[ωB97X-D3(BJ)] pre-reaction complex of the gas-phase protolysis Hf(OH)2Cl2 + H2O → Hf(OH)3Cl + HCl, multiplicity = 1: distance between the Hf and Cl atoms whose bond is broken in the reaction = 2.41 Å, Hf–Cl Mayer BO (bond cleaved in the reaction) = 0.92, distance between the H and O atoms whose bond is broken in the reaction = 0.97 Å, H–O Mayer BO (bond cleaved in the reaction) = 0.95, r_Hf–O (bond formed during the reaction) = 2.36 Å, Hf-O MBO (bond formed on reaction) = 0.32
[ωB97X-D3(BJ)] the gas-phase protolysis HfCl2F2 + HF → HfClF3 + HCl: R_Hf–Cl (reacting bond in reactant 1) = 2.33 Å, first-reactant Mayer bond order for the Hf–Cl bond that undergoes reaction = 1.11, q(Hf) (Hirshfeld, reactant 1) = 0.86 e, r(H-F) for the reacting bond of reactant 2 = 0.93 Å, Mayer bond index for the H-F bond that reacts in the second reactant = 0.97